First-principles data

crystal & space group & case & theory & remark & surface formation energy [J/m2] \\
\hline
PtGeTe & Pca21 & (010) surface, 12.6 Å film & rev-vdW-DF2 & - & 0.7 \\
AlZnBa$_2$ & R3m & (11$\bar{2}$0) face, film thickness 6.7 Å & DFT-PBEsol & - & 0.5 \\
Ti$_6$CSb$_2$ & Fm$\bar{3}$m & (111) face, film thickness 19.1 Å & HSE12s & doubtful: it includes the strain energy of another functional's geometry & 1.4 \\
D03 Fe$_3$Ge & - & (110) face, film thickness 6.0 Å & DFT-PBEsol & - & 2.2 \\
InAgPtSc & F$\bar{4}$3m & (110) face, film thickness 11.6 Å & DFT (LDA) & doubtful: it includes the strain energy of another functional's geometry & 1.4 \\
fergusonite LuNbO4 & C2/c & (010) surface, 16.2 Å film & DFT (r2SCAN) & - & 1.4 \\
Ta2Rh3 & Fdd2 & (100) surface, 9.4 Å film & vdW-DF-cx & doubtful: it includes the strain energy of another functional's geometry & 2.9 \\
PdCo$_6$Fe & P3m1 & (11$\bar{2}$0) face, film thickness 6.3 Å & DFT-PBEsol & - & 2.5 \\